Computed values

monoclinic W2O5 (space group P2/m, no. 10); r²SCAN+U+rVV10; incompressibility 218 GPa
tetragonal Al2TeSe2 (space group I41md, no. 109); r2SCAN meta-GGA; ΔE_f -0.9 eV atom⁻¹
rhombohedral Sm2Rh3Ge (space group R-3m, no. 166); r2SCAN meta-GGA; average volume per atom 18 A^3/atom
tetragonal Ti5Mn4In (space group P4/mmm, no. 123); r2SCAN meta-GGA; crystal elongation from the Wulff construction 1; flatness of the minimum-surface-energy crystal shape 1.25